Simulation summary

Compound; Symmetry; System; Theory; Remark; Calculated E_gap [eV]
Pd₃Ni; I4/mmm; -; MS1; -; 0.00
U₂SbN₂; I4/mmm; -; HSE; -; 0.00
CaMg₅Y₄; P4/mmm; -; HSE; -; 0.00
In₄GaAs₄N; I4/m; -; HSE; -; 0.00
RhPt₃(110) slab; P4/mmm; 5.8 Å thick film; r²SCAN; -; 0.00
TaNiRh; C2; -; HISS; doubtful; 0.00
Ba₂Ta₂O₇(110) slab; C2/m; 12.4 Å thick film; r²SCAN; -; 4.48
FrScSe₂(112̄0) slab; P6₃/mmc; 6.0 Å thick film; N12-SX; -; 2.14
MgCdZn2Se2S2; Cm; -; DFT-LDA; -; 1.23
YAuSi; Pnma; -; HSE; -; 0.00
Zr₅Te₄; I4/m; -; TASK; -; 0.00
MgNi₂Al(110) slab; Fm3̄m; 4.1 Å thick film; BLYP; -; 0.00